DFT results

hybrid DFT (HSE06) predicts that SnPb4Te5 (space group Immm) has a calculated smallest direct gap of 0.897 eV. Experimentally, Pb0.8Sn0.2Te (alloy, Fm-3m) has a band gap of 0.21 eV (300 K, p-type, near-surface region, from extrapolation of capacitance curve, electrolyte capacitance-voltage).

HSE06+D3 predicts that a 2D sheet of ZnSn3O4 (space group Amm2) (3 layers) has a calculated smallest direct gap of 2.087 eV.

HISS gives the (010) surface of Rb2CaZn2Se4 (space group C2/m) (6.2 Å film) a calculated smallest direct gap of 1.598 eV.

DFT (r2SCAN) gives the (10-11) face of Ca2BaP2 (space group P-3m1) (10.8 Å film) a calculated smallest direct gap of 1.899 eV.

hybrid DFT (HSE06) gives the (0 0 1) face of GaInTe3 (space group P2_1/c) (16.6 Å film) a calculated smallest direct gap of 1.523 eV.

HISS predicts that the (10-11) face of hexagonal yttrium(III) oxide (space group P-3m1) (22.1 Å film) has a calculated smallest direct gap of 1.840 eV. In the lab, bulk Y2O3 (Ia-3) shows a band gap of 5.6 eV (approximate).

DFT (PBEsol) predicts that the (0 0 1) face of PdSr2O3 (space group Immm) (12.7 Å film) has a calculated smallest direct gap of 0.467 eV.

MS1 gives the (11-20) surface of CsO3Br (space group R3m) (16.1 Å film) a calculated smallest direct gap of 5.003 eV.

hybrid DFT (HSE06) predicts that the (11-20) face of CuSiAsS (space group R3m) (9.4 Å film) has a calculated smallest direct gap of 1.247 eV.

HSEsol predicts that a 2D sheet of ordered MgBr0.5I1.5 (space group Pm) (1 layer) has a calculated smallest direct gap of 4.608 eV and a reciprocal of the direction-averaged inverse hole effective mass of 0.473 m_0.

mBEEF gives a 2D sheet of PbGe2Br6 (space group C2/m) (2 layers) a calculated smallest direct gap of 3.009 eV.

HSE12s gives the (0 1 0) face of Sn2BaTe3 (space group P-1) (7.0 Å film) a calculated smallest direct gap of 0.746 eV.

hybrid DFT (HSE06) gives the (1 0 0) face of Zn2HgMg2Te5 (space group Imm2) (8.9 Å film) a calculated smallest direct gap of 2.511 eV.

WC predicts that MgZrTiO5 (space group C2/m) has a calculated smallest direct gap of 3.029 eV.

hybrid DFT (HSE06) predicts that the (1 0 0) face of Be2SrN2 (space group I4/mcm) (11.2 Å film) has a calculated smallest direct gap of 2.774 eV.

HSE12s+SOC predicts that HgRb2O2 (space group I4/mmm) has a calculated smallest direct gap of 3.845 eV.

mBEEF predicts that cadmium diarsenide (space group Pna2_1) has a calculated smallest direct gap of 1.281 eV.

DFT (LDA) gives a 2D sheet of SnCu2Br6 (space group R-3) (4 layers) a calculated smallest direct gap of 0.355 eV.

hybrid DFT (HSE06) predicts that the (010) surface of SrHOBr (space group C2/m) (10.6 Å film) has a calculated smallest direct gap of 5.445 eV.

HISS gives the (1 1 0) face of vanadium(III) nitride (space group I4_1md) (6.6 Å film) a calculated smallest direct gap of 1.356 eV.

r2SCAN+rVV10 predicts that the (1 0 0) face of PtTl2Cl5Br (space group I4mm) (13.8 Å film) has a calculated smallest direct gap of 1.656 eV.

hybrid DFT (HSE06) predicts that Al4GaN2P3 (space group I-4m2) has a calculated smallest direct gap of 0.627 eV.

hybrid DFT (HSE06) predicts that the (0 1 0) face of barium metavanadate (space group P2_1/c) (5.3 Å film) has a calculated smallest direct gap of 4.354 eV.

DFT (r2SCAN) gives the (1 1 0) face of chalcopyrite CuBSe2 (space group I-42d) (5.6 Å film) a calculated smallest direct gap of 1.013 eV.

MS1 predicts that TiSnO3 (space group P2_1/m) has a calculated smallest direct gap of 2.716 eV.

hybrid DFT (HSE06) predicts that the (0 1 0) face of TaSrF7 (space group P2_1/m) (14.4 Å film) has a calculated smallest direct gap of 7.608 eV.

HSEsol gives a thin (11-20)-oriented layer of InScS2 (about 7 Å thick (on the ordered crystal's own axes), with Se for the outermost S) a calculated smallest direct gap of 1.841 eV.

DFT (r2SCAN) predicts that the (11-20) face of LuKO2 (space group P6_3/mmc) (6.7 Å film) has a calculated smallest direct gap of 2.403 eV.

HSEsol gives the (010) surface of Cu2SnS3 (space group Imm2) (11.4 Å film) a calculated smallest direct gap of 0.807 eV.

r2SCAN+D4 predicts that the (100) surface of Cd2HgS2Te (space group I-4m2) (4.3 Å film) has a calculated smallest direct gap of 1.476 eV.

hybrid DFT (HSE06) predicts that the (010) surface of Cd3Hg2Se2Te3 (space group Cm) (6.7 Å film) has a calculated smallest direct gap of 1.821 eV.

HISS gives the (100) surface of MgCu2GeSe4 (space group I-42m) (5.7 Å film) a calculated smallest direct gap of 3.358 eV.